First-principles data

HSE06 on r²SCAN geometries run on elemental silicon (Si) (space group Fd-3m, #227), sulfur replacing silicon at the Shockley partial of 90° character, Burgers vector 1/6⟨112⟩, line along ⟨110⟩, glide plane (111), core structure: glide set, with the double-period reconstruction, one defect per 15.4 Å of line (remark: the same calculation in r2SCAN missed its lab check) finished: dislocation binding energy with the Fermi level at the middle of the band gap, positive if attractive, defect charge +1 in the bulk and 0 at the dislocation core = 1.29 eV, segregation energy to the dislocation for charge state 0, sign chosen so that positive means attraction = 1.64 eV
HSE06 on r²SCAN geometries run on GaAs (space group F-43m), interstitial Ni at the Ga core of the Frank partial of vacancy type, Burgers vector 1/3⟨111⟩, line along ⟨110⟩, fault plane (111), lowest core structure found, one defect per 16.0 Å of line (remark: the same calculation in r2SCAN missed its lab check in Si; includes the potential of a charged line, which depends on the cell) finished: dislocation binding energy with the Fermi level at the middle of the band gap, positive if attractive, defect charge 0 in the bulk and +1 at the dislocation core = 0.90 eV, segregation energy to the dislocation for charge state +1, sign chosen so that positive means attraction = 0.98 eV
HSE06 on r²SCAN geometries run on carborundum (SiC) (space group P63mc, #186), C-site Cl at the C-core 90° partial (Shockley type, basal plane), 4H polytype, Burgers vector 1/3⟨1-100⟩, line along ⟨11-20⟩, glide plane (0001), core structure: glide set, with the double-period reconstruction, one defect per 12.3 Å of line (remark: the same calculation in r2SCAN missed its lab check in Si) finished: binding energy to the dislocation (positive = attractive) at a Fermi level 0.49 eV above the VBM = 1.37 eV, binding energy to the dislocation (positive = attractive) at a Fermi level 2.91 eV above the VBM = 4.12 eV
HSE06 on r²SCAN geometries run on indium monophosphide (InP) (space group F-43m, #216), selenium on the phosphorus sublattice at the In-core 90° Shockley partial dislocation, Burgers vector 1/6⟨112⟩, line along ⟨110⟩, glide plane (111), core structure: glide set, with the double-period reconstruction, one defect per 16.7 Å of line (remark: the same calculation in r2SCAN missed its lab check in Si; includes the potential of a charged line, which depends on the cell) finished: segregation energy to the dislocation for charge state +1, sign chosen so that positive means attraction = 0.53 eV